We ran AMSET without the carriers' screening of phonons (r²SCAN's bands fitted to HSE06's, with spin-orbit coupling) on hexagonal GaTe (space group P63/mmc) and found that its share of polar phonons in the pure crystal's scattering of electrons at 600 K is 89 %, its ratio of the best axis's peak power factor with electrons at 600 K by AMSET to the worst axis's at that doping is 1.1, its peak power factor with electrons at 600 K by AMSET along the best axis is 29.0 μW/(cm K²), its conductivity with 10¹⁹ electrons per cm³ at 600 K by AMSET is 177 S/cm and its mobility with 10¹⁹ electrons per cm³ at 600 K by AMSET is 110 cm²/(V s).
We ran AMSET without the carriers' screening of phonons (r²SCAN's bands fitted to HSE06's, with spin-orbit coupling) on tetragonal AgCd$_{2}$AlS$_{4}$ (space group I$\bar{4}$2m, tetragonal) and found that its share of polar phonons in the pure crystal's scattering of electrons at 600 K is 94 %, its ratio of the best axis's peak power factor with electrons at 600 K by AMSET to the worst axis's at that doping is 1.0, its peak power factor with electrons at 600 K by AMSET along the best axis is 3.4 μW/(cm K²), its conductivity with 10¹⁹ electrons per cm³ at 600 K by AMSET is 78 S/cm and its mobility with 10¹⁹ electrons per cm³ at 600 K by AMSET is 48 cm²/(V s).
We ran AMSET without the carriers' screening of phonons (r²SCAN's bands fitted to HSE06's, with spin-orbit coupling) on chalcopyrite CuGaS$_{2}$ and found that its share of polar phonons in the pure crystal's scattering of electrons at 600 K is 93 %, its ratio of the best axis's peak power factor with electrons at 600 K by AMSET to the worst axis's at that doping is 1.0, its peak power factor with electrons at 600 K by AMSET along the best axis is 6.2 μW/(cm K²), its conductivity with 10¹⁹ electrons per cm³ at 600 K by AMSET is 163 S/cm and its mobility with 10¹⁹ electrons per cm³ at 600 K by AMSET is 101 cm²/(V s).
We ran AMSET without the carriers' screening of phonons (r²SCAN's bands fitted to HSE06's, with spin-orbit coupling) on chalcopyrite LiInSe$_{2}$ and found that its share of polar phonons in the pure crystal's scattering of electrons at 600 K is 97 %, its ratio of the best axis's peak power factor with electrons at 600 K by AMSET to the worst axis's at that doping is 1.2, its peak power factor with electrons at 600 K by AMSET along the best axis is 3.3 μW/(cm K²), its conductivity with 10¹⁹ electrons per cm³ at 600 K by AMSET is 58 S/cm and its mobility with 10¹⁹ electrons per cm³ at 600 K by AMSET is 36 cm²/(V s).
When rhombohedral ZnInPS (space group R3m, rhombohedral) is calculated with AMSET without the carriers' screening of phonons (r²SCAN's bands fitted to HSE06's, with spin-orbit coupling), the share of polar phonons in the pure crystal's scattering of electrons at 600 K is 98 %, the ratio of the best axis's peak power factor with electrons at 600 K by AMSET to the worst axis's at that doping is 1.1, the peak power factor with electrons at 600 K by AMSET along the best axis is 5.2 μW/(cm K²), the conductivity with 10¹⁹ electrons per cm³ at 600 K by AMSET is 162 S/cm and the mobility with 10¹⁹ electrons per cm³ at 600 K by AMSET is 101 cm²/(V s).
When monoclinic InSbSe$_{3}$ (space group P2$_{1}$/m, monoclinic) is calculated with AMSET without the carriers' screening of phonons (r²SCAN's bands fitted to HSE06's, with spin-orbit coupling), the share of polar phonons in the pure crystal's scattering of electrons at 600 K is 97 %, the ratio of the best axis's peak power factor with electrons at 600 K by AMSET to the worst axis's at that doping is 6.8, the peak power factor with electrons at 600 K by AMSET along the best axis is 13.1 μW/(cm K²), the conductivity with 10¹⁹ electrons per cm³ at 600 K by AMSET is 80 S/cm and the mobility with 10¹⁹ electrons per cm³ at 600 K by AMSET is 50 cm²/(V s).
We ran AMSET without the carriers' screening of phonons (r²SCAN's bands fitted to HSE06's, with spin-orbit coupling) on Cu2MgSiSe2S2 (space group C2) and found that its share of polar phonons in the pure crystal's scattering of electrons at 600 K is 94 %, its ratio of the best axis's peak power factor with electrons at 600 K by AMSET to the worst axis's at that doping is 1.0, its peak power factor with electrons at 600 K by AMSET along the best axis is 5.4 μW/(cm K²), its conductivity with 10¹⁹ electrons per cm³ at 600 K by AMSET is 127 S/cm and its mobility with 10¹⁹ electrons per cm³ at 600 K by AMSET is 79 cm²/(V s).
We ran AMSET without the carriers' screening of phonons (r²SCAN's bands fitted to HSE06's, with spin-orbit coupling) on tetragonal MgCdSi$_{2}$P$_{4}$ (space group I$\bar{4}$, tetragonal) and found that its share of polar phonons in the pure crystal's scattering of electrons at 600 K is 93 %, its ratio of the best axis's peak power factor with electrons at 600 K by AMSET to the worst axis's at that doping is 1.6, its peak power factor with electrons at 600 K by AMSET along the best axis is 29.7 μW/(cm K²), its conductivity with 10¹⁹ electrons per cm³ at 600 K by AMSET is 105 S/cm and its mobility with 10¹⁹ electrons per cm³ at 600 K by AMSET is 65 cm²/(V s).
We ran AMSET without the carriers' screening of phonons (r²SCAN's bands fitted to HSE06's, with spin-orbit coupling) on monoclinic Ag$_{2}$MgSiSe$_{3}$S (space group Cm, monoclinic) and found that its share of polar phonons in the pure crystal's scattering of electrons at 600 K is 94 %, its ratio of the best axis's peak power factor with electrons at 600 K by AMSET to the worst axis's at that doping is 1.1, its peak power factor with electrons at 600 K by AMSET along the best axis is 4.5 μW/(cm K²), its conductivity with 10¹⁹ electrons per cm³ at 600 K by AMSET is 106 S/cm and its mobility with 10¹⁹ electrons per cm³ at 600 K by AMSET is 66 cm²/(V s).
When Ca5In2Sb6 (space group Pbam) is calculated with AMSET without the carriers' screening of phonons (r²SCAN's bands fitted to HSE06's, with spin-orbit coupling), the share of polar phonons in the pure crystal's scattering of electrons at 600 K is 91 %, the ratio of the best axis's peak power factor with electrons at 600 K by AMSET to the worst axis's at that doping is 6.2, the peak power factor with electrons at 600 K by AMSET along the best axis is 18.6 μW/(cm K²), the conductivity with 10¹⁹ electrons per cm³ at 600 K by AMSET is 54 S/cm and the mobility with 10¹⁹ electrons per cm³ at 600 K by AMSET is 34 cm²/(V s).
When tetragonal Ga$_{2}$TeS$_{2}$ (space group I4$_{1}$md, tetragonal) is calculated with AMSET without the carriers' screening of phonons (r²SCAN's bands fitted to HSE06's, with spin-orbit coupling), the share of polar phonons in the pure crystal's scattering of electrons at 600 K is 97 %, the ratio of the best axis's peak power factor with electrons at 600 K by AMSET to the worst axis's at that doping is 1.1, the peak power factor with electrons at 600 K by AMSET along the best axis is 19.7 μW/(cm K²), the conductivity with 10¹⁹ electrons per cm³ at 600 K by AMSET is 41 S/cm and the mobility with 10¹⁹ electrons per cm³ at 600 K by AMSET is 26 cm²/(V s).
We ran AMSET without the carriers' screening of phonons (r²SCAN's bands fitted to HSE06's, with spin-orbit coupling) on chalcopyrite BeSnP$_{2}$ and found that its share of polar phonons in the pure crystal's scattering of electrons at 600 K is 88 %, its ratio of the best axis's peak power factor with electrons at 600 K by AMSET to the worst axis's at that doping is 1.1, its peak power factor with electrons at 600 K by AMSET along the best axis is 47.1 μW/(cm K²), its conductivity with 10¹⁹ electrons per cm³ at 600 K by AMSET is 117 S/cm and its mobility with 10¹⁹ electrons per cm³ at 600 K by AMSET is 73 cm²/(V s).
When BiRuTe (space group P21/c) is calculated with AMSET without the carriers' screening of phonons (r²SCAN's bands fitted to HSE06's, with spin-orbit coupling), the share of polar phonons in the pure crystal's scattering of electrons at 600 K is 93 %, the ratio of the best axis's peak power factor with electrons at 600 K by AMSET to the worst axis's at that doping is 1.9, the peak power factor with electrons at 600 K by AMSET along the best axis is 60.7 μW/(cm K²), the conductivity with 10¹⁹ electrons per cm³ at 600 K by AMSET is 75 S/cm and the mobility with 10¹⁹ electrons per cm³ at 600 K by AMSET is 47 cm²/(V s).
We ran AMSET without the carriers' screening of phonons (r²SCAN's bands fitted to HSE06's, with spin-orbit coupling) on alpha-GeSe and found that its share of polar phonons in the pure crystal's scattering of electrons at 600 K is 73 %, its ratio of the best axis's peak power factor with electrons at 600 K by AMSET to the worst axis's at that doping is 2.5, its peak power factor with electrons at 600 K by AMSET along the best axis is 66.9 μW/(cm K²), its conductivity with 10¹⁹ electrons per cm³ at 600 K by AMSET is 77 S/cm and its mobility with 10¹⁹ electrons per cm³ at 600 K by AMSET is 48 cm²/(V s).
When SrGa2S4 (space group Cccm) is calculated with AMSET without the carriers' screening of phonons (r²SCAN's bands fitted to HSE06's, with spin-orbit coupling), the share of polar phonons in the pure crystal's scattering of electrons at 600 K is 100 %, the ratio of the best axis's peak power factor with electrons at 600 K by AMSET to the worst axis's at that doping is 3.8, the peak power factor with electrons at 600 K by AMSET along the best axis is 7.7 μW/(cm K²), the conductivity with 10¹⁹ electrons per cm³ at 600 K by AMSET is 18 S/cm and the mobility with 10¹⁹ electrons per cm³ at 600 K by AMSET is 11 cm²/(V s).
When tetragonal AgCuIn$_{10}$S$_{16}$ (space group P$\bar{4}$m2, tetragonal) is calculated with AMSET without the carriers' screening of phonons (r²SCAN's bands fitted to HSE06's, with spin-orbit coupling), the share of polar phonons in the pure crystal's scattering of electrons at 600 K is 98 %, the ratio of the best axis's peak power factor with electrons at 600 K by AMSET to the worst axis's at that doping is 1.0, the peak power factor with electrons at 600 K by AMSET along the best axis is 3.8 μW/(cm K²), the conductivity with 10¹⁹ electrons per cm³ at 600 K by AMSET is 161 S/cm and the mobility with 10¹⁹ electrons per cm³ at 600 K by AMSET is 101 cm²/(V s).
We ran AMSET without the carriers' screening of phonons (r²SCAN's bands fitted to HSE06's, with spin-orbit coupling) on SrP3 (space group C2/m) and found that its share of polar phonons in the pure crystal's scattering of electrons at 600 K is 95 %, its ratio of the best axis's peak power factor with electrons at 600 K by AMSET to the worst axis's at that doping is 3.2, its peak power factor with electrons at 600 K by AMSET along the best axis is 24.5 μW/(cm K²), its conductivity with 10¹⁹ electrons per cm³ at 600 K by AMSET is 50 S/cm and its mobility with 10¹⁹ electrons per cm³ at 600 K by AMSET is 31 cm²/(V s).
We ran AMSET without the carriers' screening of phonons (r²SCAN's bands fitted to HSE06's, with spin-orbit coupling) on cubic LiGaSi (space group F$\bar{4}$3m, cubic) and found that its share of polar phonons in the pure crystal's scattering of electrons at 600 K is 67 %, its ratio of the best axis's peak power factor with electrons at 600 K by AMSET to the worst axis's at that doping is 1.0, its peak power factor with electrons at 600 K by AMSET along the best axis is 76.6 μW/(cm K²), its conductivity with 10¹⁹ electrons per cm³ at 600 K by AMSET is 299 S/cm and its mobility with 10¹⁹ electrons per cm³ at 600 K by AMSET is 187 cm²/(V s).
When trigonal NaBiGeTe$_{3}$ (space group P3m1, trigonal) is calculated with AMSET without the carriers' screening of phonons (r²SCAN's bands fitted to HSE06's, with spin-orbit coupling), the share of polar phonons in the pure crystal's scattering of electrons at 600 K is 94 %, the ratio of the best axis's peak power factor with electrons at 600 K by AMSET to the worst axis's at that doping is 34.8, the peak power factor with electrons at 600 K by AMSET along the best axis is 10.4 μW/(cm K²), the conductivity with 10¹⁹ electrons per cm³ at 600 K by AMSET is 56 S/cm and the mobility with 10¹⁹ electrons per cm³ at 600 K by AMSET is 33 cm²/(V s).
When tetragonal AgAlTe$_{2}$ (space group I$\bar{4}$2d, tetragonal) (temperature: 600, bands: hse06, carriers: electrons, doping: 19) is calculated with AMSET without the carriers' screening of phonons (r²SCAN's bands fitted to HSE06's, with spin-orbit coupling), the share of polar phonons in the pure crystal's scattering of electrons at 600 K is 90 %, the rate at which polar phonons scatter electrons in the pure crystal at 600 K is 37.1 per ps, the conductivity with 10¹⁹ electrons per cm³ at 600 K by AMSET is 244 S/cm and the Seebeck coefficient with 10¹⁹ electrons per cm³ at 600 K by AMSET is -158 μV/K.
When Bi2SnS4 (space group R-3m) is calculated with AMSET without the carriers' screening of phonons (r²SCAN's bands fitted to HSE06's, with spin-orbit coupling), the share of polar phonons in the pure crystal's scattering of electrons at 600 K is 96 %, the ratio of the best axis's peak power factor with electrons at 600 K by AMSET to the worst axis's at that doping is 16.0, the peak power factor with electrons at 600 K by AMSET along the best axis is 4.1 μW/(cm K²), the conductivity with 10¹⁹ electrons per cm³ at 600 K by AMSET is 56 S/cm and the mobility with 10¹⁹ electrons per cm³ at 600 K by AMSET is 35 cm²/(V s).
We ran AMSET without the carriers' screening of phonons (r²SCAN's bands fitted to HSE06's, with spin-orbit coupling) on orthorhombic Y$_{2}$Te$_{3}$ (space group Fddd, orthorhombic) and found that its share of polar phonons in the pure crystal's scattering of electrons at 600 K is 97 %, its ratio of the best axis's peak power factor with electrons at 600 K by AMSET to the worst axis's at that doping is 1.2, its peak power factor with electrons at 600 K by AMSET along the best axis is 15.5 μW/(cm K²), its conductivity with 10¹⁹ electrons per cm³ at 600 K by AMSET is 43 S/cm and its mobility with 10¹⁹ electrons per cm³ at 600 K by AMSET is 27 cm²/(V s).
When orthorhombic CuVO$_{4}$ (space group Imma, orthorhombic) is calculated with AMSET without the carriers' screening of phonons (r²SCAN's bands fitted to HSE06's, with spin-orbit coupling), the share of polar phonons in the pure crystal's scattering of electrons at 600 K is 89 %, the ratio of the best axis's peak power factor with electrons at 600 K by AMSET to the worst axis's at that doping is 81.1, the peak power factor with electrons at 600 K by AMSET along the best axis is 8.0 μW/(cm K²), the conductivity with 10¹⁹ electrons per cm³ at 600 K by AMSET is 1 S/cm and the mobility with 10¹⁹ electrons per cm³ at 600 K by AMSET is 1 cm²/(V s).
When Ca2Ni3O8 (space group C2/m) is calculated with AMSET without the carriers' screening of phonons (r²SCAN's bands fitted to HSE06's, with spin-orbit coupling), the share of polar phonons in the pure crystal's scattering of electrons at 600 K is 94 %, the ratio of the best axis's peak power factor with electrons at 600 K by AMSET to the worst axis's at that doping is 10.4, the peak power factor with electrons at 600 K by AMSET along the best axis is 15.6 μW/(cm K²), the conductivity with 10¹⁹ electrons per cm³ at 600 K by AMSET is 5 S/cm and the mobility with 10¹⁹ electrons per cm³ at 600 K by AMSET is 3 cm²/(V s).